* ZnCdSe (Zn fraction 0.4375)/Hg<sub>0.5625</sub>Cd<sub>0.4375</sub>S<sub>0.875</sub>Se<sub>0.125</sub> heterostructure (substrate: InP(001)): HSE06+SOC barrier height for electrons going from the first layer to the second layer -0.809 eV, barrier height for holes going from the first layer to the second layer 0.0877 eV, calculated bandgap of the first layer 1.68 eV, calculated bandgap of the second layer 0.964 eV
* Zn0.1875Cd0.8125Se/Cd0.5Mg0.5S0.5Se0.5 on Zn0.375Cd0.625Se(001): HSE06+SOC barrier height for electrons going from the first layer to the second layer 0.522 eV, barrier height for holes going from the first layer to the second layer 0.625 eV, calculated bandgap of the first layer 1.47 eV, calculated bandgap of the second layer 2.62 eV
* Ge/Cd0.25Mg0.75S on GaAs(110): HSE06+SOC (remark: this method failed a lab check: barrier for electrons) barrier height for electrons going from the first layer to the second layer 0.118 eV
* AlGaN (Al fraction 0.625)/AlGaN (Al fraction 0.75) heterostructure (substrate: In<sub>0.0625</sub>Ga<sub>0.9375</sub>N(0001)): HSE06+SOC barrier height for electrons going from the first layer to the second layer 0.161 eV, calculated bandgap of the first layer 4.18 eV, calculated bandgap of the second layer 4.41 eV
* In<sub>0.5</sub>Ga<sub>0.5</sub>As<sub>0.9375</sub>Sb<sub>0.0625</sub>/AlAsSb (Sb fraction 0.4375) heterostructure (substrate: InP(001)): HSE06+SOC barrier height for electrons going from the first layer to the second layer 0.821 eV, barrier height for holes going from the first layer to the second layer 0.169 eV, calculated bandgap of the first layer 0.562 eV, calculated bandgap of the second layer 1.55 eV
* In<sub>0.8125</sub>Al<sub>0.125</sub>Ga<sub>0.0625</sub>As/In<sub>0.25</sub>Al<sub>0.75</sub>As<sub>0.25</sub>Sb<sub>0.75</sub> heterostructure (substrate: In<sub>0.875</sub>Al<sub>0.125</sub>As(001)): HSE06+SOC barrier height for electrons going from the first layer to the second layer 1.18 eV, barrier height for holes going from the first layer to the second layer -0.338 eV, calculated bandgap of the first layer 0.559 eV, calculated bandgap of the second layer 1.40 eV
* InAs/GaAs0.3125Sb0.6875 on InP(001): HSE06+SOC barrier height for electrons going from the first layer to the second layer 0.753 eV, barrier height for holes going from the first layer to the second layer -0.419 eV, calculated bandgap of the first layer 0.319 eV, calculated bandgap of the second layer 0.652 eV
* CdTe/CdSe0.5625Te0.4375 on CdTe(001): HSE06+SOC barrier height for electrons going from the first layer to the second layer -0.411 eV, barrier height for holes going from the first layer to the second layer 0.177 eV, calculated bandgap of the first layer 1.27 eV, calculated bandgap of the second layer 1.03 eV